Si-O bond breaking by acid hydrolysis (H₃O⁺, aqueous) in the Si(OH)₂F-OSi(OH)₃ cluster model of SiO₂, A-type (associative) path, +1 explicit H2O, 1 M etchant by ωB97M-V/SMD//B3LYP-D4 (remark: this method missed its lab check; no saddle was found, so a constrained structure stands in for it; in ωB97M-V/SMD it lies below a neighboring minimum, so is no barrier from that side; with so few waters the separated reactants lie too high, so the etchant seems too reactive) => ΔG_TS4 relative to the sum of the isolated reactants (Si-O scission, T = 25 °C) 85.2 kJ/mol
aqueous cleavage of the Ti-N bond of Ti(OOH)(OH)2-NHTi(OH)3 (a cluster model of titanium nitride in peroxide) by H2O2 (keeping its O-O bond), 3 additional explicit water molecules, 1 M etchant, pathway in which the metal first binds the incoming group by PBE0-D3(BJ)/SMD//B3LYP-D4 (remark: this method missed its lab check; the vibrations don't confirm a saddle; includes the metal's uptake of water; the metal may hold too few waters; forms with a further bridge, which can be much lower, were left out) => ΔG_TS4 relative to the sum of the isolated reactants (Ti-N scission, T = 25 °C) 2.6 kJ/mol
hydrolytic Si–N scission by the acid H₃O⁺(aq) in a SiF₃-NHSiF₃ cluster representing silicon nitride, 3 extra explicit H2O, [etchant] = 1 M, associative pathway by PBE0-D3(BJ)/SMD//B3LYP-D4 (remark: this method missed its lab check; probably too high, as the hydronium must stay beside the bond) => ΔG_TS4 relative to the sum of the isolated reactants (Si-N scission, T = 25 °C) 34.7 kJ/mol, G(product complex) − G(separated reactants) at 25 °C 9.1 kJ/mol
hydrolytic Si–N scission by the acid H₃O⁺(aq) in a Si(NH₂)₂(OH)-NHSiH₃ cluster representing silicon nitride, 2 extra explicit H2O, [etchant] = 1 M, associative pathway by r2SCAN-D4/SMD//B3LYP-D4 (remark: this method missed its lab check) => fourth transition-state free energy with respect to infinitely separated reactants (2 hydrogen transfers, 25 °C) -34.0 kJ/mol, ΔG(INT4) vs. separated reactants (adduct, 25 °C) -86.9 kJ/mol, G(TS5, Si–N cleavage) − G(separated reactants) at 25 °C -69.9 kJ/mol, G(product complex) − G(separated reactants) at 25 °C -128.6 kJ/mol
Si(OSiH₃)(OH)₂–OSiH₃ + H2O (aqueous Si–O cleavage, SiO₂ cluster model), 4 additional explicit water molecules, pure water, associative mechanism by r2SCAN-D4/SMD//B3LYP-D4 (remark: this method missed its lab check) => ΔG_TS4 relative to the sum of the isolated reactants (Si-O scission, T = 25 °C) 67.4 kJ/mol, G(product complex) − G(separated reactants) at 25 °C 23.1 kJ/mol
reaction of HF with Zr(OH)₃–OZr(OH)₃ (model compound for ZrO₂) that cleaves the Zr–O linkage in aqueous solution, 6 additional explicit water molecules, 1 M etchant, pathway in which the metal first binds the incoming group by LC-ωPBE-D3(BJ)/SMD//B3LYP-D4 (remark: this method missed its lab check; the vibrations don't confirm a saddle; includes the metal's uptake of water; the metal may hold too few waters; forms with a further bridge, which can be much lower, were left out) => ΔG_TS4 relative to the sum of the isolated reactants (Zr-O scission, T = 25 °C) -87.7 kJ/mol
reaction of GeF₃-NHGe(OH)₃ (a model cluster for the oxidized germanium nitride surface) with H₂O₂ in water that breaks the Ge–N bond without O–O cleavage, 3 extra explicit H2O, [etchant] = 1 M, associative pathway by ωB97M-V/SMD//B3LYP-D4 (remark: this method missed its lab check) => ΔG(TS4) relative to reactants at infinite separation, Ge-O forms, H transfer, 25 °C -11.6 kJ/mol, ΔG(INT4) vs. separated reactants (adduct, 25 °C) -41.0 kJ/mol, Gibbs energy change from the separated reactants to the fifth intermediate (adduct) at 25 °C -44.6 kJ/mol, G(product complex) − G(separated reactants) at 25 °C -35.9 kJ/mol
HF₂⁻-induced splitting of the Zr–O bond in a water-solvated zirconium silicate cluster (ZrF₃-OSi(OH)₃), 3 additional explicit water molecules, 1 M etchant, pathway in which the metal first binds the incoming group by ωB97M-V/SMD//B3LYP-D4 (remark: this method missed its lab check; includes the metal's uptake of water; the metal may hold too few waters; forms with a further bridge, which can be much lower, were left out) => ΔG_TS4 relative to the sum of the isolated reactants (Zr-O scission, T = 25 °C) -96.0 kJ/mol, G(product complex) − G(separated reactants) at 25 °C -131.1 kJ/mol